Simulation summary

Compound  Space group  Case  Method  Remark  D(E) averaged from about 0.4 eV below to about 0.4 eV above EF [states/eV per atom]
Zr2Pt3Se10  P-3m1  point defect Sb(Se) (site 4 of 5), 1 in 30  r²SCAN+D3(BJ)  -  0.175
Ca9In3N2  P-3m1  point defect V(In)^{0} (site 2 of 2), 28-atom cell  v2-sregTM  doubtful: the average over energy may be far from the value at the Fermi level itself, and can even change the other way  0.665
Ti5NbC3N3  P3m1  point defect Ti(Nb)^{0}, 48-atom cell  mBEEF  -  0.330
fluorite-type PtAl2  Fm-3m  -  optB88-vdW  -  0.403